crystal, system, method, remark, result
4H-SiC (P63mc) with Cd on 6.25% of the C sites (3.0×10²¹ cm⁻³), "periodic array of neutral dopants, site beside 4 Si (hexagonal), at the undoped r2SCAN lattice, site symmetry 3m, no spin-orbit coupling", HSE06 on r2SCAN geometries, not checked against measurements, calculated band gap Eg of the undoped host 3.137 eV
4H-SiC (space group P6₃mc) in which Ti replaces 2.78% of the C atoms (1.3×10²¹ cm⁻³), "charge-neutral periodic doping, quasicubic site bonded to 4 silicon atoms, cell fixed to the undoped r2SCAN lattice, dopant site symmetry m, no spin-orbit interaction", r2SCAN, not checked against measurements, "calculated band gap Eg of the undoped host 2.605 eV; calculated bandgap from the top of the filled bands to the bottom of the empty bands in the doped cell, on the sampled k-mesh 0.732 eV"
4H-SiC (P63mc) doped with 3.8×10²⁰ cm⁻³ N (0.781% of the Si sublattice), "charge-neutral periodic doping, quasicubic site bonded to 4 carbon atoms, cell fixed to the undoped r2SCAN lattice, dopant site symmetry m, no spin-orbit interaction", LAK on r2SCAN geometries, not checked against measurements, calculated band gap Eg of the undoped host 3.008 eV